First-principles data

Measurements on Ge (diamond, Fd-3m) at ambient pressure find a bulk modulus of 75 GPa (300 K).
Task: estimate the GGA-PBE result for Ge (Pm-3m, #221) (at 10 GPa).
Answer: bulk modulus K 116 GPa

Q: What does PET-OMat-S (machine-learned potential) give for MgZn2SSe2 (P-3m1) (remark: without LO-TO splitting)?
A: The ω_max(Γ) is 285 cm-1.